DFT results

ωB97M-V//PBE0-D3(BJ) gives the gas-phase reaction Ti(C5Me5)(OMe)3 + HF → Ti(C5Me5)F(OMe)2 + MeOH (remark: not checked against measurements) a 298 K reaction enthalpy of -49.3 kJ mol⁻¹, a Gibbs free energy of reaction at 298 K and 1 bar of -58 kJ mol⁻¹, a Gibbs free energy of reaction at 500 K and 1 bar of -64 kJ mol⁻¹ and a Gibbs free energy of reaction at 700 K and 1 bar of -70 kJ mol⁻¹. transition-state theory on optB88-vdW//r²SCAN+rVV10 predicts that HfCl4 adsorbed on a full inhibitor layer of (dimethylamino)trimethylsilane (bound by SiMe3(NMe2) → SiC5H14N* + ½ H2; 2.0 per nm²), less one molecule per cell, on clean W(110) surface (1.48 nm² cell) (remark: not checked against measurements; with estimated vibrations) has an Ea(molecular desorption, 250 °C) in the Arrhenius rate law of 3.31 eV, a log10 of the molecular desorption rate constant in s⁻¹ at 150 °C of -21.1, a log10 of the molecular desorption rate constant in s⁻¹ at 250 °C of -13.5 and a log10 of the molecular desorption rate constant in s⁻¹ at 350 °C of -8.4. r²SCAN on HSE06 geometries gives interstitial oxygen (O_i) in 2H-aluminum nitride (charge -1, spin 1/2, about Cs symmetry, nucleus: N with 4 Al at 1.84 to 1.96 Å, 2.41 Å from the atom with the most spin) (remark: this charge is never the stable one) an e²Qq/h (¹⁴N) of 0.46 MHz and a spin density integrated over the atom's Voronoi cell of 0.115 electrons. r2SCAN predicts that wz-AlN containing Mg and Zr at overall cation-site fractions of 25% and 25%, with the dopants filling consecutive (0001) cation layers in turn (stress-free, Al24Mg12Zr12N48 cell) (remark: not checked against measurements) has a cell length a of 3.278 angstrom and a lattice constant c of 5.262 angstrom. HSE06 on r²SCAN+rVV10 geometries predicts that polar orthorhombic (Pca21) HfO2 with Sc on 18.8% of the cation sites and compensating vacancies on 4.69% of the O sites (stress-free, one quasi-random Hf26Sc6O61 cell, uniform polarization reversal with the polar and spacer layers swapping roles) (remark: the polar phase is strongly distorted; a more distorted form of the stress-free polar phase is lower) has a calculated band gap Eg (at the transition state) of 5.55 eV. DD-PBE0 on r²SCAN+rVV10 geometries gives CaZrO3 (perovskite) ((111) film at +2% biaxial strain, space group P21/c) (remark: not checked against measurements) a calculated band gap Eg of 6.03 eV. rev-vdW-DF2//r²SCAN+rVV10 gives the reaction HfCp(NMe2)3 → C11H22HfN3* + H* (by C-H scission; HfCp(NMe2)3 = (cyclopentadienyl)tris(dimethylamido)hafnium) at a full inhibitor layer of acetylacetone (enol) (bound by Hacac → C5H7O2* + ½ H2; 2.5 per nm²), less one molecule per cell, on clean Ru(0001) surface (1.57 nm² cell) (remark: not checked against measurements) an energy of the transition state with respect to the separated reactants of -0.30 eV, an ETS − EIS, with the adsorbed state as initial state (IS) of 0.64 eV, an ETS(inhibited) − ETS(uninhibited), each at its best site of 2.04 eV and a reaction energy to the adsorbed products, relative to the separated reactants of -0.79 eV. ωB97M-V/SMD//B3LYP-D4 with no outer waters predicts that [Fe(CN)3(H2O)3]⁻(aq) (octahedral, quintet, ligand bound by 3 C; ligand, in any protonation state: cyanide) (remark: a species may have a lower form) has a Wiberg index of the iron–carbon bond to the ligand of 0.30, a Fe–Ow Wiberg bond index (min) of 0.10 and a highest WBI among the Fe–H2O bonds of 0.11. RPBE ΔSCF on r²SCAN+rVV10 geometries gives a Bi atom (bonded to 3 C) of gaseous trimethylbismuth (BiMe3) (isolated molecule) (remark: its lab check passed, but lacked some of these elements; its calibration, in a metal, may not carry over) a binding energy Eb of the bismuth 4f7/2 level with respect to the vacuum level on a scale anchored to one measured peak of 163.35 eV. scalar-relativistic r²SCAN gives a neutral Ni atom interacting with a neutral Y atom in vacuum (lowest electronic state found, the interaction energy over the bare nuclei's repulsion) (remark: not checked against measurements) a screening function φ(0.6 Å) of 0.0374, a screening function φ(0.7 Å) of 0.0239, a screening function φ(0.8 Å) of 0.0152, a screening function φ(0.9 Å) of 0.00988, a screening function φ(1 Å) of 0.00653 and a screening function φ(1.1 Å) of 0.00431. HSE06 predicts that the N dopant at the O site of amorphous In-Ga-O with cation ratio In:Ga = 1:5 (at an O site originally bonded to Ga at 1.82 Å, Ga at 1.85 Å, In at 2.13 Å) (remark: a learned potential made the glass; not checked against measurements, and a related check on crystals missed; a single hole may be bound too weakly; one site in one model) has an effective correlation energy U_eff of 0.48 eV. r2SCAN predicts that an O atom (bonded to 1 In, 1 Ga and 2 Zn; 3.71 Å from the defect) at interstitial H (charge -1; as H on metal; nearest metals Zn at 1.7 Å, Zn at 1.7 Å, Zn at 2.7 Å, In at 2.9 Å and Zn at 3.0 Å) in amorphous indium gallium zinc oxide with an atomic ratio of In:Ga:Zn = 1:1:2 (remark: such values missed their lab check; a learned potential made the glass; usually not the lowest form at this charge) has a NQCC C_Q for ¹⁷O of -2.30 MHz and an asymmetry ηQ of the quadrupole coupling tensor of 0.26. CCSD(T)//ωB97X-D3(BJ) predicts that the gas-phase dissociative electron attachment e⁻ + MgEt2 → MgEt⁻ + C2H5 (remark: not checked against measurements) has a minimum energy thermochemically required for the reaction at 0 K of 1.46 eV. one-shot HSE06 on r²SCAN+rVV10 orbitals and geometries gives a vacuum-separated HfO2 (110) slab containing 3 cation planes and constructed from the cubic structure (space group Fm-3m) (bare, held to its symmetry) (remark: not checked against measurements; keeps its phase only while its symmetry is held) a surface energy (mean of both faces) of 1.84 J/m2 and an E_rel (reference: bulk monoclinic P21/c) of 1614.7 meV per cation. r2SCAN gives an O atom (bonded to 1 In, 1 Ga and 1 Zn; 3.51 Å from the defect) at interstitial H (charge -1; as H on metal; nearest metals Zn at 1.6 Å, Zn at 1.8 Å, Ga at 3.0 Å, Zn at 3.4 Å and Zn at 3.4 Å) in amorphous InGaZnO4 (cooled at 3 K/ps) (remark: such values missed their lab check; a learned potential made the glass; usually not the lowest form at this charge; includes a lasting rearrangement of the glass) a NQCC C_Q for ¹⁷O of 3.47 MHz and an asymmetry ηQ of the quadrupole coupling tensor of 0.77. DD-PBE0 on HSE06 geometries gives a copper atom occupying a hafnium lattice site (Cu_Hf) in HZO (HfZrO4) (Pc) (polar orthorhombic phase, Hf and Zr in alternate (001) planes, charge 0, spin 3/2, about C1 symmetry) (remark: a lower, rearranged state exists) a N↑ − N↓ summed over all Cu atoms of 1.00 electrons, a N↑ − N↓ summed over all Hf atoms of -0.01 electrons, a N↑ − N↓ summed over all O atoms of 2.02 electrons and a N↑ − N↓ summed over all Zr atoms of -0.01 electrons. PBEsol gives the band of the bend of NH bonded to two Si (mixed with the antisymmetric Si-N stretch of NH bonded to two Si; the higher in wavenumber of 2 such; one mode per cell) at the reacting site after the step N-H* + MoF6 → N-MoF5* + HF on β-Si3N4(0001) with 6.0 NH2/nm² and 6.0 NH/nm² (1.5 nm² cell) (remark: not checked against measurements; the product may have lower forms) an out-of-plane IR intensity per cell of 13 km/mol. HISS gives a Si vacancy near the interface of HfO2/SiO2 on Si0.75Ge0.25(001) strained to Si (7.3 Å into the Si0.75Ge0.25 from interface 1, the upper (001) face of Si0.75Ge0.25 against SiO2, at a site bonded to 2 Ge + 2 Si) (remark: one site in one model; one charge is only metastable; not converged with the cell's size; a charge may be bound only by the small cell; an unsure charge correction; the same calculation in HSE06 missed its lab check) a Fermi level position above the Si0.75Ge0.25 VBM where the stable charge state changes between -2 and -4 of -0.25 eV. r²SCAN+rVV10 gives a shorted capacitor of polar (Pca21) Hf0.5Zr0.5O2 (001) between Mo(110) electrodes (8 cation planes thick, ordered alloy, bcc Mo strained to fit the film, abrupt single-domain model, polarization counted from cubic fluorite, with W in place of all the outermost cations and 1 O added for each outermost cation at its top interface, polarized away from the top interface) (remark: not checked against measurements; the film became distorted at an interface) a film-center-to-bulk ratio of out-of-plane polarization of 83 %. ωB97X-D3(BJ) gives gaseous GeCp(OH) (name: (cyclopentadienyl)(hydroxo)germanium) a minimum Ge–C distance between central atom and ligand of 2.220 angstrom, a longest Ge–C distance from the central atom to a ligand of 2.926 angstrom, a R_Ge–O of 1.820 angstrom and an angle subtended at Ge by the cyclopentadienyl ring centre and the O atom of 120 °. rev-vdW-DF2 gives RhCl(CO)* → RhCl* + CO* on Rh(211) (remark: this method missed its lab check) a forward activation barrier from the adsorbed reactant of 0.28 eV. HSE06 at r²SCAN's lattice gives a fluorine–fluorine defect pair (F_i–F_i) in silicon-I (charge 0, C2h symmetry, local vibrational mode: the 2nd highest of 2 found about its light atoms, shared by the defect's F and F) (remark: further local modes may be missing) a harmonic vibrational frequency (64-site supercell, single k-point) of 576 cm⁻¹. r²SCAN+rVV10//rev-vdW-DF2 gives loss of one Cl atom from adsorbed SiBrCl to the surface, forming SiBr* and Cl*, on Si-terminated TiSi2 (C54) (111) (remark: not checked against measurements) a ΔEr (each adsorbed species calculated separately) of 0.15 eV. r²SCAN+rVV10 predicts that a Cl atom (bonded to Ti, and to Mo of the surface; one of 2 alike) of intact adsorbed TiCl4 on clean Mo(110) surface (coverage 0.89 per nm²) (remark: partly dissociated, with a bond stretched by over 18%; at best metastable, as a reacted form is lower) has a r(Cl-Ti) of 2.38 angstrom, a Cl(adsorbate)-Mo(surface) bond distance of 2.55 angstrom and a height above the topmost non-hydrogen atom of the adsorbate-free surface of 2.7 angstrom. B2GP-PLYP-D3(BJ)//ωB97X-D3(BJ) predicts that the dissociation of an isolated WBr2 molecule into WBr and Br⁻ upon capture of a free electron (remark: not checked against measurements) has a minimum energy thermochemically required for the reaction at 0 K of 0.77 eV. r²SCAN-D4//ωB97X-D3(BJ) predicts that the dissociative attachment of a free electron to HfCl3Br (gas phase, products HfCl3⁻ and Br) (remark: not checked against measurements) has a minimum energy thermochemically required for the reaction at 0 K of 3.47 eV. r²SCAN + Landauer transport predicts that a CsCl-type NiAl bicrystal misoriented by 35.4° with Ni-for-Al substitution at its asymmetric Σ27 (1 -4 1)/(-11 -4 5) boundary (lowest arrangement found, 1.92 antisite atoms per nm²) (remark: this method missed its lab check on pure metals' clean boundaries) has a Sharvin-corrected specific resistance of 0.792 fΩ m², a mean electron reflectance with the (1 -4 1) grain as the incident side of 43.9 %, a mean electron reflectance with the (-11 -4 5) grain as the incident side of 45.3 % and a G/A (Landauer) of 0.5629 ×10¹⁵ S/m². PW6B95-D3(BJ)//ωB97X-D3(BJ) gives the gas-phase ligand exchange BCl3 + Al(N(CH3)2)3 → BCl2N(CH3)2 + Al(N(CH3)2)2Cl (remark: not checked against measurements) a singlet TS enthalpy at 298 K with respect to the isolated reactants (step 2 of 2) of -171.6 kJ mol⁻¹. ωB97M-V/C-PCM//B3LYP-D4 gives the aqueous cleavage of the Si-O bond of Si(OH)3-OB(OH)3⁻ (a cluster model of borosilicate glass) by acid hydrolysis with H3O⁺ (3 further explicit waters, etchant at 1 mol/L, associative path) (remark: this method missed its lab check) an effective activation Gibbs energy at 25 °C (maximum rise above the lowest preceding minimum, reactants included) of 67.0 kJ mol⁻¹ and a log10(k_Eyring/s⁻¹) per bond at 25 °C with 1 mol/L etchant of 1.1. HSE06 on r²SCAN geometries gives an O atom (bonded to 3 Ga; 2.76 Å from the defect) at an O vacancy holding one H (charge +1; as H on metal; the missing O was bonded to 3 Ga; nearest metals Ga at 1.7 Å, Ga at 2.0 Å, Ga at 2.0 Å, Ga at 2.9 Å and Ga at 3.1 Å) in amorphous Ga2O3 (a-Ga2O3) (remark: such values missed their lab check; a learned potential made the glass) a NQCC C_Q for ¹⁷O of 3.61 MHz. transition-state theory on r²SCAN+rVV10 predicts that one Ar atom in amorphous sp²-BN (at one cell's bottleneck, in a ring of 8 B and 8 N atoms, centred 1.28 Å from the nearest atom of the undisturbed glass, closest contact Ar to B 2.43 Å) (remark: not checked against measurements; the glass is a bond-switching model; bonds of the glass change; uncertain by an order of magnitude or more; a real film may be far more permeable) has a log₁₀[P/(mol m⁻¹ s⁻¹ Pa⁻¹)] (that cell, dilute gas, 25 °C) of -72.2, a log₁₀[P/(mol m⁻¹ s⁻¹ Pa⁻¹)] (that cell, dilute gas, 200 °C) of -50.7 and a log₁₀[P/(mol m⁻¹ s⁻¹ Pa⁻¹)] (that cell, dilute gas, 400 °C) of -39.8. r²SCAN-D4//ωB97X-D3(BJ) gives the reaction LaCl3(AsH3)(g) → LaCl3(g) + AsH3(g) (remark: not checked against measurements) a bond dissociation energy D_0 of 0.54 eV.